* NaAgCl2 (P4/mmm): PET-OMAD-S (machine-learned potential) lowest optical phonon at the zone centre (negative if imaginary) 51.71 cm⁻¹
* ZrGeO4 (Cmmm): SCAN (remark: doubtful: it includes the strain energy of another functional's geometry) energy of formation -2.7 eV/atom
* hcp In (P63/mmc), Cd substituting for In, 2.78% Cd: r2SCAN meta-GGA lattice constant a 3.329 Å, lattice constant c 5.500 Å, mean distance from the doped site to its 12 nearest neighbours 3.318 Å, change in volume per atom -0.773 %
* MgCdZnO3 (Cmc21): SevenNet-l3i5 (machine-learned potential) energy of formation -1.7 eV/atom
* ScBiSb2Se3Te3 (Pm), 2D sheet, 1 ML: PET-MAD-S 1.6+D3(BJ) (machine-learned potential) cleavage energy 0.3 J/m2
* In2PAs (I-42d), (110) slab, film thickness 8.6 Å: r2SCAN meta-GGA surface energy 0.6 J/m2
* Cd5HgS2Se4 (P3m1), neutral S vacancy (next to 1 Cd and 3 Hg), 36-atom cell: PBE0@PBE calculated widest gap near the Fermi level 2.309 eV, calculated gap between filled and empty levels 2.309 eV
* MnCoB2 (Pmn21), (100) slab, film thickness 6.0 Å: DFT (PBE) density of states within about 0.2 eV of the Fermi level 0.504 states/eV per atom, spin polarisation near the Fermi level -52.04 %, largest spin moment on one atom 2.675 μB